Computed values

Task: estimate the r²SCAN result for AlNaB14 [Imma].
Answer: mean Bader charge (Na) 0.85 e, mean Bader charge (Al) 2.44 e and mean Bader charge (B) -0.24 e

Task: estimate the r²SCAN result for BiLiNa4O5 [C2/m].
Answer: mean Bader charge (Na) 0.85 e, mean Bader charge (Li) 0.90 e, mean Bader charge (Bi) 2.47 e and mean Bader charge (O) -1.36 e